DFT results

Within r²SCAN+rVV10, Re$_4$O$_9$Cl$_8$ (P$\bar{1}$, No. 2) is found to have a convex hull distance ΔE$_{hull}$ of 15 meV/atom, a cohesion energy of 4.56 eV/atom, a mass per unit volume of 4.51 g/cm³ and a heat of formation with spin-orbit effects included of -1.303 eV/atom. TaNi2Pt8 (C2/m) was studied in r²SCAN, where its spontaneous magnetization equals 0.20 T and its spin polarization at the Fermi level equals -25 %.